First-principles data

* MgY2 (001) surface (space group Cmcm), 5.4 Å thick layer: PBEsol D(E) averaged from about 0.2 eV below to about 0.2 eV above EF 1.304 states/eV per atom